With r²SCAN+rVV10, we obtain for tricarbonyl(trimethylenemethane)ruthenium adsorbed on a full inhibitor layer of butanethiol (bound by BuSH + OH* → C4H9S* + H2O; 5.7 per nm²) on model of the native oxide film on cobalt, wurtzite CoO(0001) with bridging OH at a surface density of 5.7 nm⁻² (supercell area of 1.40 nm²) a shortest H(molecule)–H(inhibitor) distance of 2.36 angstrom, a vertical position of the precursor's Ru atom relative to the topmost non-hydrogen atom of the unperturbed layer, positive above of 3.7 angstrom and an adsorbate net charge from Bader analysis of -0.01 e.
With r²SCAN+rVV10, we obtain for tetrakis(dimethylamido)hafnium adsorbed on a full inhibitor layer of octylphosphonic acid (bound by OctPO3H2 → PC8H18O3* + ½ H2; 5.4 per nm²), less one molecule per cell, on bare copper(111) (supercell area of 1.48 nm²) (remark: the reference layer relaxed to a lower form) a shortest H(molecule)–H(inhibitor) distance of 2.26 angstrom, a vertical position of the precursor's Hf atom relative to the topmost non-hydrogen atom of the unperturbed layer, positive above of 3.6 angstrom and an adsorbate net charge from Bader analysis of 0.01 e.
Calculations on dicobalt hexacarbonyl tert-butylacetylene adsorbed on a full inhibitor layer of butanethiol (bound by BuSH → C4H9S* + ½ H2; 5.7 per nm²) on bare ruthenium(0001) (supercell area of 1.57 nm²) with r²SCAN+rVV10 yield a shortest H(molecule)–H(inhibitor) distance of 2.21 angstrom, a vertical position of the precursor's Co atom relative to the topmost non-hydrogen atom of the unperturbed layer, positive above of 3.4 angstrom and an adsorbate net charge from Bader analysis of -0.15 e.
With r²SCAN+rVV10, we obtain for tetrakis(ethylmethylamido)hafnium adsorbed on a full inhibitor layer of ethanol (bound by EtOH + OH* → C2H5O* + H2O; 5.9 per nm²), less one molecule per cell, on amorphous HfO2 with 6.7 OH per nm² (1.19 nm² cell) (remark: crowded by its periodic images; one patch of a glass that a learned potential made) a shortest H(molecule)–H(inhibitor) distance of 2.18 angstrom, a vertical position of the precursor's Hf atom relative to the topmost non-hydrogen atom of the unperturbed layer, positive above of 1.1 angstrom and an adsorbate net charge from Bader analysis of 0.01 e.
Calculations on tetrakis(dimethylamido)hafnium adsorbed on a full inhibitor layer of butanethiol (bound by BuSH → C4H9S* + H*; 3.6 per nm²) on unpassivated (111)-oriented CoSi<sub>2</sub> with a terminal Si-Co-Si trilayer (supercell area of 1.10 nm²) with r²SCAN+rVV10 yield a shortest H(molecule)–H(inhibitor) distance of 2.18 angstrom, a vertical position of the precursor's Hf atom relative to the topmost non-hydrogen atom of the unperturbed layer, positive above of 1.3 angstrom and an adsorbate net charge from Bader analysis of 0.02 e.
With r²SCAN+rVV10, we obtain for bis(ethylcyclopentadienyl)ruthenium adsorbed on a full inhibitor layer of butanethiol (bound by BuSH → C4H9S* + ½ H2; 7.0 per nm²) on bare rhodium(111) (supercell area of 0.99 nm²) (remark: r2SCAN+rVV10's magnetism here may be an artefact) a shortest H(molecule)–H(inhibitor) distance of 2.27 angstrom, a vertical position of the precursor's Ru atom relative to the topmost non-hydrogen atom of the unperturbed layer, positive above of 4.0 angstrom and an adsorbate net charge from Bader analysis of 0.00 e.